Computed values

1. orthorhombic B3N2P (Fmm2, no. 42): PBE0 calculated energy gap 1.97 eV
2. orthorhombic N2O (Pnma, no. 62), at 4 GPa: r²SCAN+D3(BJ) (remark: doubtful) me* 1.90 m_0
3. orthorhombic GaRh2As (Pmc21, no. 26): r²SCAN N(E) within ~0.2 eV of EF 0.450 states/eV per atom
4. tetragonal MnRu (P4/mmm, no. 123): MVS net spin moment 0.00 μB per atom
5. monoclinic Pb5SrTe6 (C2/m, no. 12): PBEsol calculated Eg^dir 0.954 eV
6. rhombohedral Ga3InTe4 (R3m, no. 160): r²SCAN (remark: doubtful: it includes the strain energy of another functional's geometry) formation energy -0.43 eV per atom
7. Au2Pb5 (R-3m), at 0.5 GPa: PET-OMAD-S (machine-learned potential) atomic volume 28.3 Å³ per atom
8. tetragonal MoNb4Hf4 (I4/mmm, no. 139): LDA calculated energy gap 0.00 eV
9. Mg2TiO4 (Imma): HSE06 atomic volume 10.7 Å³ per atom
10. orthorhombic Ir4V2Ti2ScY (C222, no. 21), -4.5% biaxial strain in the (001) plane, other dimensions held: r²SCAN N(E) within ~0.2 eV of EF 0.589 states/eV per atom, energy relative to the unstrained structure 100.6 meV/atom, ⟨σ∥⟩ (tension positive) -21.95 GPa
11. monoclinic AgCNS (C2/c, no. 15), +4.5% shear strain between [100] and [010]: r²SCAN me* 0.71 m_0
12. TiPtCo2Si4 (Pm): MACE-MPA-0 (machine-learned potential) bulk modulus B 154 GPa
13. rhombohedral VS2 (R3m, no. 160), at 0.5 GPa: rev-vdW-DF2 calculated energy gap 0.00 eV
14. orthorhombic AlB3N4 (Amm2, no. 38): PBEsol formation energy -1.03 eV per atom
15. orthorhombic CuRhTi (Cmcm, no. 63): PBEsol formation energy -0.49 eV per atom
16. hexagonal NiAgS2 (P63/mmc, no. 194), +2.25% biaxial strain in the (0001) plane, other dimensions held: MS2 calculated energy gap 0.00 eV